Simulation summary

[PBE+rVV10L] Ru2Ta4C3N3 in P-62m: computed band gap = 0.00 eV
[PBE+D2] NbSi4C5 in P3m1: computed band gap = 0.00 eV
[optB88-vdW] SnHfZn2O6 in R3, under biaxial strain of -1% in the (0001) plane: computed band gap = 2.83 eV
[BLYP] Ni2RuSi6 in P-3m1, under biaxial strain of +2.4% in the (0001) plane: computed band gap = 0.00 eV
[DFT-PBEsol] Cs2SnBr3I3 in Fmm2: computed band gap = 0.27 eV [observed: Cs2SnBr3I3 (cubic, Fm-3m): band gap = 1.43 eV]
[HSE06@PBE] Al3InSe6 in Cm: computed band gap = 1.41 eV
[PBE0] NaNbO3 in R3m, +2.4% biaxial strain in the (0001) plane, other dimensions held: computed band gap = 4.68 eV [observed: unstrained NaNbO3 (Pbcm): band gap = 3.48 eV]
[PBE0@PBE] AlYCaO4 in I4mm: computed band gap = 6.15 eV